Simulation summary

crystal; case; method; remark; net GPC (Mo, 200 °C) [atoms/nm²]
two-step (AB) thermal ALD of Mo on single-crystal Mo(110), A = Mo(C₆H₆)(CO)₃, B = NH₃; doses: 10 Pa for 2 s then 100 Pa for 10 s, with 5 s purges; a mean-field microkinetic model on optB88-vdW//rev-vdW-DF2 (worse than guessing on published processes); "this model missed its lab check; the model has no sink for the precursor's carbon, so any that stays limits growth; no growth of Mo, with solid C favoured; that may be false, as this functional puts deposition too far uphill; not yet steady"; 0.083